Calculated properties

Task: estimate the GGA-PBE result for CsCrAsPTe7 (space group #1).
Answer: calculated density 4.353 g cm⁻³, mean nearest-neighbour distance 2.715 Å, unit-cell parameter a 7.428 Å, lattice constant b 7.820 Å, unit-cell parameter c 7.858 Å and average distance from P to its 4 nearest neighbors 2.556 Å

Q: What does GGA-PBE give for Si5GeC4 (space group #8)?
A: The calculated density is 3.397 g cm⁻³, the mean nearest-neighbour distance is 1.884 Å, the unit-cell parameter a is 17.54 Å, the lattice constant b is 3.162 Å, the unit-cell parameter c is 4.767 Å and the ∠(a, c) of the conventional cell is 105.1 degrees.

Q: What does PBE+D3(BJ) give for Hf2SiGeTe8 (space group Cm)?
A: The calculated density is 7.407 g cm⁻³, the mean nearest-neighbour distance is 2.716 Å, the unit-cell parameter a is 15.52 Å, the lattice constant b is 3.947 Å, the unit-cell parameter c is 10.82 Å and the ∠(a, c) of the conventional cell is 90.21 degrees.

Q: What does r²SCAN give for Cd2AlGa3Se8 (space group #5)?
A: The calculated density is 4.970 g cm⁻³, the mean nearest-neighbour distance is 2.448 Å, the unit-cell parameter a is 8.232 Å, the lattice constant b is 10.77 Å, the unit-cell parameter c is 8.235 Å and the ∠(a, c) of the conventional cell is 90.01 degrees.

Task: estimate the r²SCAN result for Ir3Te5Se (space group #8).
Answer: calculated density 10.18 g cm⁻³, mean nearest-neighbour distance 2.605 Å, unit-cell parameter a 19.81 Å, lattice constant b 3.987 Å, unit-cell parameter c 5.346 Å and ∠(a, c) of the conventional cell 91.39 degrees

Task: estimate the r²SCAN+D3(BJ) result for W3MoS4TeSe3 (space group #6).
Answer: calculated density 7.973 g cm⁻³, mean nearest-neighbour distance 2.463 Å, unit-cell parameter a 5.639 Å, lattice constant b 3.260 Å, unit-cell parameter c 12.92 Å and ∠(a, c) of the conventional cell 90.62 degrees

Q: What does r²SCAN give for Na6ZnS4 (space group #186)?
A: The calculated density is 2.363 g cm⁻³, the mean nearest-neighbour distance is 2.577 Å, the unit-cell parameter a is 8.866 Å, the unit-cell parameter c is 6.846 Å and the average distance from S to the nearest atom is 2.357 Å.

Task: estimate the GGA-PBE result for SrAl3Ga (space group #119).
Answer: calculated density 3.521 g cm⁻³, mean nearest-neighbour distance 2.808 Å, unit-cell parameter a 4.496 Å, unit-cell parameter c 11.12 Å, average distance from Al to its 4 nearest neighbors 2.675 Å and average distance from Ga to its 4 nearest neighbors 2.688 Å

Task: estimate the GGA-PBEsol result for CoNiPt2 (space group #139).
Answer: calculated density 16.37 g cm⁻³, mean nearest-neighbour distance 2.613 Å, unit-cell parameter a 3.777 Å, unit-cell parameter c 7.224 Å, average distance from Co to its 12 nearest neighbors 2.632 Å and average distance from Ni to its 12 nearest neighbors 2.632 Å

Q: What does GGA-PBE give for Mg2ZnCd3SSe5 (space group #156)?
A: The calculated density is 4.475 g cm⁻³, the mean nearest-neighbour distance is 2.580 Å, the unit-cell parameter a is 4.243 Å, the unit-cell parameter c is 20.90 Å, the average distance from Zn to its 4 nearest neighbors is 2.515 Å and the average distance from Cd to its 4 nearest neighbors is 2.644 Å.

Q: What does GGA-PBE give for MgZnGa4O8 (space group #216)?
A: The calculated density is 5.446 g cm⁻³, the mean nearest-neighbour distance is 2.004 Å, the unit-cell parameter a is 8.460 Å, the average distance from Mg to its 4 nearest neighbors is 1.993 Å and the average distance from Zn to its 4 nearest neighbors is 2.001 Å.

Task: estimate the GGA-PBE result for CdSeO4 (space group #63).
Answer: calculated density 4.669 g cm⁻³, mean nearest-neighbour distance 1.771 Å, unit-cell parameter a 5.697 Å, lattice constant b 8.669 Å, unit-cell parameter c 7.356 Å and average distance from Cd to its 6 nearest neighbors 2.333 Å

Task: estimate the GGA-PBE result for SnSi4Ge2C3 (space group #44).
Answer: calculated density 4.439 g cm⁻³, mean nearest-neighbour distance 2.058 Å, unit-cell parameter a 3.513 Å, lattice constant b 17.44 Å, unit-cell parameter c 5.037 Å and average distance from Ge to its 4 nearest neighbors 2.380 Å

Task: estimate the GGA-PBE result for Ba5CaN2Sb2 (space group I4/mmm).
Answer: calculated density 5.186 g cm⁻³, mean nearest-neighbour distance 2.882 Å, unit-cell parameter a 7.827 Å, unit-cell parameter c 10.43 Å, average distance from Ca to its 2 nearest neighbors 2.455 Å and average distance from Ba to its 2 nearest neighbors 2.770 Å

Q: What does GGA-PBEsol give for BaSrHfZrO6 (space group #47)?
A: The calculated density is 6.893 g cm⁻³, the mean nearest-neighbour distance is 2.236 Å, the unit-cell parameter a is 4.142 Å, the lattice constant b is 5.860 Å, the unit-cell parameter c is 5.863 Å and the average distance from Ba to its 12 nearest neighbors is 2.942 Å.

Q: What does GGA-PBE give for Mg4Cd2SSe2Te3 (space group Cm)?
A: The calculated density is 4.045 g cm⁻³, the mean nearest-neighbour distance is 2.637 Å, the unit-cell parameter a is 16.30 Å, the lattice constant b is 4.438 Å, the unit-cell parameter c is 10.53 Å and the ∠(a, c) of the conventional cell is 105.4 degrees.

Q: What does GGA-PBE give for K2TeCl6 (space group #225)?
A: The calculated density is 2.487 g cm⁻³, the mean nearest-neighbour distance is 2.813 Å, the unit-cell parameter a is 10.38 Å and the average distance from K to its 12 nearest neighbors is 3.669 Å.
As measured, it has a = 10.16 Å (K2PtCl6 type (J1_1)). As measured, K2TeCl6 (phase not stated) has a density of 2.645 g/cm³.

Task: estimate the PBE+D3(BJ) result for P4Se5S (space group #8).
Answer: calculated density 4.437 g cm⁻³, mean nearest-neighbour distance 2.356 Å, unit-cell parameter a 12.91 Å, lattice constant b 3.540 Å, unit-cell parameter c 9.034 Å and ∠(a, c) of the conventional cell 93.31 degrees

Q: What does GGA-PBEsol give for Ru2Fe4CoNi5 (space group #107)?
A: The calculated density is 9.602 g cm⁻³, the mean nearest-neighbour distance is 2.490 Å, the unit-cell parameter a is 3.551 Å, the unit-cell parameter c is 21.34 Å, the average distance from Ni to its 12 nearest neighbors is 2.512 Å and the average distance from Co to its 12 nearest neighbors is 2.515 Å.

Q: What does GGA-PBE give for Hf2W3Ti3Si8 (space group Pmm2)?
A: The calculated density is 8.471 g cm⁻³, the mean nearest-neighbour distance is 2.623 Å, the unit-cell parameter a is 3.131 Å, the lattice constant b is 8.065 Å, the unit-cell parameter c is 9.911 Å and the average distance from Hf to its 12 nearest neighbors is 2.904 Å.

Task: estimate the GGA-PBE result for SnSi (space group #119).
Answer: calculated density 5.570 g cm⁻³, mean nearest-neighbour distance 2.787 Å, average distance from Sn to its 6 nearest neighbors 2.873 Å and average distance from Si to its 6 nearest neighbors 2.873 Å

Q: What does GGA-PBE give for Au2Tl3Ga (space group Fmm2)?
A: The calculated density is 11.93 g cm⁻³, the mean nearest-neighbour distance is 2.927 Å, the unit-cell parameter a is 5.882 Å, the lattice constant b is 9.234 Å, the unit-cell parameter c is 11.04 Å and the average distance from Tl to its 15 nearest neighbors is 3.538 Å.

Q: What does r²SCAN give for Ti4PdPt3SnSi3 (space group #160)?
A: The calculated density is 8.573 g cm⁻³, the mean nearest-neighbour distance is 2.543 Å, the unit-cell parameter a is 8.418 Å, the unit-cell parameter c is 10.29 Å, the average distance from Sn to its 4 nearest neighbors is 2.659 Å and the average distance from Si to its 4 nearest neighbors is 2.549 Å.

Q: What does GGA-PBE give for Ga3BP4 (space group #215)?
A: The calculated density is 3.901 g cm⁻³, the mean nearest-neighbour distance is 2.176 Å, the unit-cell parameter a is 5.270 Å, the average distance from Ga to its 4 nearest neighbors is 2.364 Å and the average distance from B to its 4 nearest neighbors is 2.063 Å.

Q: What does GGA-PBE give for LiBiO3 (space group #148)?
A: The calculated density is 6.705 g cm⁻³, the mean nearest-neighbour distance is 2.116 Å, the unit-cell parameter a is 5.531 Å, the unit-cell parameter c is 14.80 Å and the average distance from Bi to its 3 nearest neighbors is 2.119 Å.

Q: What does GGA-PBE give for Li4HfZrO6 (space group #5)?
A: The calculated density is 5.308 g cm⁻³, the mean nearest-neighbour distance is 2.073 Å, the unit-cell parameter a is 5.443 Å, the lattice constant b is 9.037 Å, the unit-cell parameter c is 5.430 Å and the ∠(a, c) of the conventional cell is 112.8 degrees.

Q: What does GGA-PBE give for In4AsSb2P (space group Pm)?
A: The calculated density is 5.218 g cm⁻³, the mean nearest-neighbour distance is 2.683 Å, the unit-cell parameter a is 7.762 Å, the lattice constant b is 4.505 Å, the unit-cell parameter c is 7.791 Å and the ∠(a, c) of the conventional cell is 109.1 degrees.

Task: estimate the GGA-PBE result for SnGeSi8C10 (space group #1).
Answer: calculated density 3.988 g cm⁻³, mean nearest-neighbour distance 1.906 Å, unit-cell parameter a 5.474 Å, lattice constant b 6.319 Å, unit-cell parameter c 7.069 Å and average distance from Sn to its 4 nearest neighbors 2.125 Å

Task: estimate the r²SCAN result for NaGaF4 (space group #63).
Answer: calculated density 3.605 g cm⁻³, mean nearest-neighbour distance 1.960 Å, unit-cell parameter a 3.795 Å, lattice constant b 15.25 Å, unit-cell parameter c 5.372 Å and average distance from Ga to its 6 nearest neighbors 1.891 Å

Q: What does r²SCAN give for ZrSn3Si4S2O14 (space group Pm)?
A: The calculated density is 4.610 g cm⁻³, the mean nearest-neighbour distance is 1.734 Å, the unit-cell parameter a is 6.118 Å, the lattice constant b is 6.663 Å, the unit-cell parameter c is 7.543 Å and the ∠(a, c) of the conventional cell is 96.69 degrees.

Task: estimate the r²SCAN result for BaSrHf2O6 (space group #123).
Answer: calculated density 7.888 g cm⁻³, mean nearest-neighbour distance 2.244 Å, unit-cell parameter a 5.867 Å, unit-cell parameter c 4.146 Å and average distance from Hf to its 6 nearest neighbors 2.074 Å

Q: What does GGA-PBEsol give for Ga2ScInO6 (space group #146)?
A: The calculated density is 6.029 g cm⁻³, the mean nearest-neighbour distance is 1.976 Å, the unit-cell parameter a is 5.186 Å, the unit-cell parameter c is 14.02 Å, the average distance from In to its 6 nearest neighbors is 2.196 Å and the average distance from Sc to its 6 nearest neighbors is 2.118 Å.